Simulation summary

Formula & measured & Method & Calculated band gap [eV] \\
\hline
D022 zirconium trialuminide & ZrAl3 (tetragonal, I4/mmm): band gap = 0 eV (a metal, no gap) & HSE06 & 0.00 \\